{"formula": "rubidium cerium bismuth sulfide Rb3CeBi3S8", "sg": "R-3m", "xc": "r²SCAN+rVV10", "Bader volume averaged over Rb sites [Å^3]": 28.2, "Bader volume averaged over Ce sites [Å^3]": 18.5, "Bader volume averaged over Bi sites [Å^3]": 22.2, "Bader volume averaged over S sites [Å^3]": 32.8}
{"formula": "intermetallic ErCuIn", "sg": "P-62m", "xc": "r2SCAN", "unscreened intraband plasma energy [eV]": 3.89, "smallest eigenvalue of the unscreened plasma frequency tensor [eV]": 2.55, "first (lowest) plasmon energy [eV]": 13.48, "−ε1/ε2 at 633 nm": 0.10, "absorptance averaged over the solar spectrum in the opaque limit [%]": 42, "luminous transmittance T_lum for a 10 nm thin film [%]": 25}
{"formula": "BaHf3N4", "sg": "P63/mmc", "xc": "r2SCAN", "minimum Hf–N interatomic distance [angstrom]": 2.17, "minimum Ba–N interatomic distance [angstrom]": 2.81}
{"formula": "C9H5FN2O3", "sg": "P2_1/c", "xc": "r²SCAN+rVV10", "Bader volume averaged over C sites [Å^3]": 9.7, "Bader volume averaged over H sites [Å^3]": 5.9, "Bader volume averaged over O sites [Å^3]": 14.9, "Bader volume averaged over N sites [Å^3]": 11.2, "Bader volume averaged over F sites [Å^3]": 15.0}
{"formula": "Sr2CrSnO6", "sg": "P4/mmm", "xc": "r²SCAN+U", "shear modulus of elasticity [GPa]": 48.2, "Young's modulus [GPa]": 132, "Poisson ratio (ν)": 0.37, "D_calc [g/cm3]": 5.95, "hydrostatic bulk modulus [GPa]": 175, "elastic anisotropy (universal index)": 37}
{"formula": "Ru2Ge", "sg": "Pnma", "xc": "r2SCAN", "spectral width of the hyperbolic regime [eV]": 0.00, "mean imaginary dielectric constant ε₂ due to interband transitions at wavelengths of 800 to 2500 nm": 51}
{"formula": "intermetallic Sc8CuGa2", "sg": "C2/m", "xc": "r2SCAN", "shear modulus of elasticity [GPa]": 32.1, "Young's modulus [GPa]": 83.2, "Poisson ratio (ν)": 0.30, "D_calc [g/cm3]": 3.99, "hydrostatic bulk modulus [GPa]": 66.8, "elastic anisotropy (universal index)": 1.4}
{"formula": "ZnMnP2O7", "sg": "P2_1/c", "xc": "r²SCAN+U", "conduction-band effective mass [mₑ]": 0.49}
{"formula": "Sr3AcFe2O8", "sg": "Amm2", "xc": "HSE06", "calculated energy gap [eV]": 0.93}
{"formula": "francium nickel cobalt fluoride FrNiCoF6", "sg": "Imma", "xc": "r²SCAN+U", "Vzz at the Fr nucleus [×10²¹ V/m²]": -3.54, "EFG asymmetry (Fr)": 0.55, "Vzz at the Ni nucleus [×10²¹ V/m²]": -3.59, "EFG asymmetry (Ni)": 0.06, "unsigned quadrupole coupling constant (QCC) of Ni [MHz]": 14.1, "highest nuclear quadrupole resonance frequency of nickel [MHz]": 7.04}
{"formula": "Y4PtTe2S", "sg": "P2/m", "xc": "r²SCAN+rVV10", "density of states at the Fermi energy including spin-orbit interaction [per eV per atom]": 0.49}
{"formula": "RbVOBr4", "sg": "C2", "xc": "r²SCAN+rVV10", "energy separation between the two highest valence bands [eV]": 0.13}
{"formula": "C6H4Cl2N2O2", "sg": "P2_1/c", "xc": "r²SCAN+rVV10", "⟨q_Bader⟩(C) [e]": 0.21, "⟨q_Bader⟩(H) [e]": 0.32, "⟨q_Bader⟩(O) [e]": -0.54, "⟨q_Bader⟩(N) [e]": -0.52, "⟨q_Bader⟩(Cl) [e]": -0.21}
{"formula": "intermetallic La2NiRu", "sg": "P2_1/m", "xc": "r2SCAN", "ratio of absorption cross-section to particle volume for a small sphere suspended in water at wavelengths of 400 to 700 nm [μm²/μm³]": 12, "ratio of absorption cross-section to particle volume for a small sphere suspended in water at wavelengths of 700 to 1350 nm [μm²/μm³]": 3.2}
{"formula": "Cu2ZrSeS2", "sg": "C2/m", "xc": "r2SCAN", "Bader volume averaged over Cu sites [Å^3]": 13.6, "Bader volume averaged over Zr sites [Å^3]": 13.0, "Bader volume averaged over Se sites [Å^3]": 26.4, "Bader volume averaged over S sites [Å^3]": 27.2}
{"formula": "Cs6H4S", "sg": "Cmcm", "xc": "r²SCAN+rVV10", "energy separation between the two highest valence bands [eV]": 0.00}
{"formula": "intermetallic ZrCo4Zn", "sg": "F-43m", "xc": "r2SCAN", "ε′(633 nm)": -3.4, "ε2 at 633 nm": 25}
{"formula": "ordered KHg0.5Cd0.5Br3", "sg": "R3", "xc": "r²SCAN+rVV10", "calculated direct band gap with SOC [eV]": 1.23}
{"formula": "intermetallic Sc2ZnGa5", "sg": "Pbam", "xc": "r2SCAN", "average volume per atom [Å3/atom]": 16.6}
{"formula": "Cs8OCl3F3", "sg": "R-3m", "xc": "r²SCAN+rVV10", "unsigned quadrupole coupling constant (QCC) of Cl [MHz]": 2.23, "highest nuclear quadrupole resonance frequency of chlorine [MHz]": 1.12, "Vzz at the F nucleus [×10²¹ V/m²]": -0.151, "EFG asymmetry (F)": 0.96}
{"formula": "thallium ruthenium oxide Tl6RuO6", "sg": "R-3", "xc": "HSE06", "calculated energy gap [eV]": 0.00}
{"formula": "pyrite-type CdSe2", "xc": "r²SCAN+rVV10", "B/G ratio": 2.69, "longitudinal wave speed cL [km s⁻¹]": 3.84, "transverse elastic wave velocity vt [km s⁻¹]": 1.92, "Debye-averaged speed of sound [km s⁻¹]": 2.15, "Debye characteristic temperature [K]": 221, "minimum lattice thermal conductivity [W/mK]": 0.51}
{"formula": "Mn2NiAl3", "sg": "P4/mmm", "xc": "r2SCAN", "average volume per atom [Å3/atom]": 13.1}
{"formula": "rubidium actinium plutonium telluride Rb3AcPu2Te6", "sg": "C2/m", "xc": "r²SCAN+rVV10", "me*[100] [mₑ]": 7.5, "conduction-band effective mass along b [mₑ]": 8.4}